First-principles data

According to GGA-PBEsol, SiGe (Pmma) (-2.4% uniaxial strain along [001], other dimensions held) has a mean NN distance of 2.369 angstrom, a shortest bond length from Ge to its first coordination sphere of 2.388 angstrom and a distance from Ge to its farthest first-shell neighbor of 2.423 angstrom.

At the GGA-PBE level, ordered Hf0.5Zr0.5GeSi (C2) (on the lattice of HfTiGe2Si2) shows a mean NN distance of 2.637 angstrom and an average nearest-neighbor distance at the 10-coordinate Zr site of 2.809 angstrom.

According to GGA-PBEsol, a two-dimensional structure of VHfSe4 (on the lattice of HfVS4) has a mean NN distance of 2.520 angstrom, a thickness d from the bottommost to the topmost atom of 3.332 angstrom and an average nearest-neighbor distance at the 3-coordinate Se site of 2.554 angstrom.

According to GGA-PBEsol, TlYBr4 (Cmmm) (+2.25% uniaxial strain along [001], other dimensions held) has a mean NN distance of 2.845 angstrom, a shortest bond length from Br to its first coordination sphere of 2.724 angstrom and a distance from Br to its farthest first-shell neighbor of 2.842 angstrom.